Computed values

ordered BaIn$_{1.5}$Ga$_{0.5}$ in Cm, No. 8 by r2SCAN meta-GGA => mean interband ε″ (800–2500 nm) 26